Computed values

With r²SCAN and HSE06, we obtain for monoclinic Cu$_{2}$AsPO$_{7}$ (Cm) a longitudinal e$_{max}$ of 0.28 C/m², an effective d$_{33}$ along the optimum direction of 3.7 pC/N, a maximum shear piezoelectric charge constant of 10.0 pC/N, an abs(d$_{h}$) of 5.2 pC/N, a maximum longitudinal piezoelectric voltage coefficient of 46.0 mV m/N and a maximum thickness-mode electromechanical coupling coefficient k_t² of 1.0 %.
With r²SCAN+rVV10 and r²SCAN, we obtain for tetragonal AgGaSnS$_{4}$ (I$\bar{4}$) a longitudinal e$_{max}$ of 0.30 C/m², an effective d$_{33}$ along the optimum direction of 6.4 pC/N, a maximum shear piezoelectric charge constant of 13.4 pC/N, an abs(d$_{h}$) of 0.0 pC/N, a maximum longitudinal piezoelectric voltage coefficient of 76.9 mV m/N and a maximum thickness-mode electromechanical coupling coefficient k_t² of 1.6 %.
With r2SCAN meta-GGA, we obtain for orthorhombic Nd$_{4}$O$_{4}$Se$_{3}$ (Amm2) a longitudinal e$_{max}$ of 1.07 C/m², an abs(d$_{h}$) of 0.6 pC/N, a maximum longitudinal piezoelectric voltage coefficient of 177 mV m/N, a maximum thickness-mode electromechanical coupling coefficient k_t² of 4.2 %, a maximum squared thickness-shear coupling factor of 38.4 % and a highest transverse thin-film piezoelectric coefficient e$_{31}$,f of 2.48 C/m².
With r²SCAN+U and HSE06, we obtain for triclinic CoTi$_{3}$Sn$_{2}$(PO$_{4}$)$_{6}$ (P1) a longitudinal e$_{max}$ of 0.69 C/m², an effective d$_{33}$ along the optimum direction of 5.0 pC/N, a maximum shear piezoelectric charge constant of 5.9 pC/N, an abs(d$_{h}$) of 8.6 pC/N, a maximum longitudinal piezoelectric voltage coefficient of 44.1 mV m/N and a maximum thickness-mode electromechanical coupling coefficient k_t² of 3.4 %.
Calculations on rhombohedral ZnMnTeSe (R3m) with r²SCAN+rVV10 and HSE06 yield a longitudinal e$_{max}$ of 0.12 C/m², an effective d$_{33}$ along the optimum direction of 2.2 pC/N, a maximum shear piezoelectric charge constant of 2.9 pC/N, an abs(d$_{h}$) of 0.3 pC/N, a maximum longitudinal piezoelectric voltage coefficient of 28.8 mV m/N and a maximum thickness-mode electromechanical coupling coefficient k_t² of 0.2 %.
Calculations on tetragonal La$_{2}$ZnTi$_{3}$O$_{10}$ (I$\bar{4}$m2) with r2SCAN meta-GGA yield a longitudinal e$_{max}$ of 0.01 C/m², an effective d$_{33}$ along the optimum direction of 0.0 pC/N, a maximum shear piezoelectric charge constant of 0.4 pC/N, an abs(d$_{h}$) of 0.0 pC/N, a maximum longitudinal piezoelectric voltage coefficient of 0.0 mV m/N and a maximum thickness-mode electromechanical coupling coefficient k_t² of 0.0 %.
With r2SCAN meta-GGA, we obtain for orthorhombic Ca$_{3}$Ga$_{4}$O$_{9}$ (Cmm2) a longitudinal e$_{max}$ of 0.33 C/m², an effective d$_{33}$ along the optimum direction of 3.5 pC/N, a maximum shear piezoelectric charge constant of 8.6 pC/N, an abs(d$_{h}$) of 1.4 pC/N, a maximum longitudinal piezoelectric voltage coefficient of 38.3 mV m/N and a maximum thickness-mode electromechanical coupling coefficient k_t² of 0.8 %.
With r2SCAN meta-GGA, we obtain for hexagonal Cs$_{2}$Mo$_{3}$O$_{9}$(TeO$_{3}$) (P6$_{3}$) a longitudinal e$_{max}$ of 0.83 C/m², an effective d$_{33}$ along the optimum direction of 23.4 pC/N, a maximum shear piezoelectric charge constant of 37.1 pC/N, an abs(d$_{h}$) of 13.9 pC/N, a maximum longitudinal piezoelectric voltage coefficient of 223 mV m/N and a maximum thickness-mode electromechanical coupling coefficient k_t² of 14.8 %.
Calculations on wurtzite-stannite Cu$_{2}$CdGeS$_{4}$ with r2SCAN meta-GGA yield a longitudinal e$_{max}$ of 0.30 C/m², an effective d$_{33}$ along the optimum direction of 3.4 pC/N, a maximum shear piezoelectric charge constant of 5.5 pC/N, an abs(d$_{h}$) of 0.6 pC/N, a maximum longitudinal piezoelectric voltage coefficient of 35.4 mV m/N and a maximum thickness-mode electromechanical coupling coefficient k_t² of 0.6 %.
With r²SCAN and HSE06, we obtain for tetragonal BaLaCuO$_{2}$(BO$_{3}$) (P4bm) a longitudinal e$_{max}$ of 1.33 C/m², an effective d$_{33}$ along the optimum direction of 8.9 pC/N, a maximum shear piezoelectric charge constant of 7.2 pC/N, an abs(d$_{h}$) of 6.6 pC/N, a maximum longitudinal piezoelectric voltage coefficient of 51.6 mV m/N and a maximum thickness-mode electromechanical coupling coefficient k_t² of 6.2 %.
With r²SCAN+rVV10 and r²SCAN, we obtain for orthorhombic Ag$_{2}$SnSiTe$_{4}$ (Fmm2) a longitudinal e$_{max}$ of 0.28 C/m², an effective d$_{33}$ along the optimum direction of 10.1 pC/N, a maximum shear piezoelectric charge constant of 25.7 pC/N, an abs(d$_{h}$) of 1.6 pC/N, a highest transverse thin-film piezoelectric coefficient e$_{31}$,f of 0.29 C/m² and a maximum energy harvesting figure of merit of 0.76 GPa.
Calculations on orthorhombic Ca$_{2}$ScGaS$_{5}$ (Cmc2$_{1}$) with r2SCAN meta-GGA yield a longitudinal e$_{max}$ of 0.54 C/m², an effective d$_{33}$ along the optimum direction of 7.9 pC/N, a maximum shear piezoelectric charge constant of 8.0 pC/N, an abs(d$_{h}$) of 7.2 pC/N, a maximum longitudinal piezoelectric voltage coefficient of 54.0 mV m/N and a maximum thickness-mode electromechanical coupling coefficient k_t² of 2.5 %.
Calculations on stannite CuZn2GaSe4 (I-42m) with r2SCAN meta-GGA yield a longitudinal e$_{max}$ of 0.00 C/m², an effective d$_{33}$ along the optimum direction of 0.1 pC/N, a maximum shear piezoelectric charge constant of 0.3 pC/N, an abs(d$_{h}$) of 0.0 pC/N, a maximum longitudinal piezoelectric voltage coefficient of 0.5 mV m/N and a maximum thickness-mode electromechanical coupling coefficient k_t² of 0.0 %.
Calculations on hexagonal K$_{3}$TaF$_{8}$ (P6$_{3}$mc) with r2SCAN meta-GGA yield a longitudinal e$_{max}$ of 0.38 C/m², an effective d$_{33}$ along the optimum direction of 10.9 pC/N, a maximum shear piezoelectric charge constant of 12.2 pC/N, an abs(d$_{h}$) of 3.4 pC/N, a maximum longitudinal piezoelectric voltage coefficient of 185 mV m/N and a maximum thickness-mode electromechanical coupling coefficient k_t² of 5.3 %.
With r2SCAN meta-GGA, we obtain for trigonal BaSiTeO$_{6}$ (P312) a longitudinal e$_{max}$ of 0.24 C/m², an effective d$_{33}$ along the optimum direction of 2.2 pC/N, a maximum shear piezoelectric charge constant of 6.2 pC/N, an abs(d$_{h}$) of 0.0 pC/N, a maximum longitudinal piezoelectric voltage coefficient of 24.0 mV m/N and a maximum thickness-mode electromechanical coupling coefficient k_t² of 0.2 %.
With r²SCAN+rVV10 and r²SCAN, we obtain for monoclinic BaAg$_{2}$GeSe$_{2}$S$_{2}$ (C2) a longitudinal e$_{max}$ of 0.19 C/m², an effective d$_{33}$ along the optimum direction of 4.5 pC/N, a maximum shear piezoelectric charge constant of 12.2 pC/N, an abs(d$_{h}$) of 1.8 pC/N, a maximum longitudinal piezoelectric voltage coefficient of 43.6 mV m/N and a maximum thickness-mode electromechanical coupling coefficient k_t² of 0.4 %.